DFT results

Compound, Space group, Functional, Result
Ba8Hf3Ta4O24, Cmmm, r²SCAN, density 7.98 g/cm³; energy above competing phases 20 meV/atom; cohesive energy 6.90 eV/atom
Zr2In, P6_3/mmc, r²SCAN, density 7.35 g/cm³; energy above competing phases 9 meV/atom; cohesive energy 4.93 eV/atom; states at Fermi level 1.07 per eV per atom
NiPdTe, P2_1/m, r²SCAN+rVV10, density 9.87 g/cm³; cohesive energy 4.14 eV/atom; states at Fermi level 0.691 per eV per atom
SrGeN2, P2_12_12_1, PBEsol, density 5.53 g/cm³
Mg7HfSn7GeF48, R3, r²SCAN, density 4.07 g/cm³; energy above competing phases 22 meV/atom; cohesive energy 4.54 eV/atom
Re5B2P, I4/mcm, r²SCAN, density 17.15 g/cm³; cohesive energy 6.78 eV/atom; states at Fermi level 0.476 per eV per atom
Hf8In4N5, P-6m2, r²SCAN, density 11.89 g/cm³; energy above competing phases 39 meV/atom; cohesive energy 6.19 eV/atom; states at Fermi level 0.23 per eV per atom
K4MgBr6, R-3c, r²SCAN+rVV10, density 3.15 g/cm³; energy above competing phases 0 meV/atom; cohesive energy 3.22 eV/atom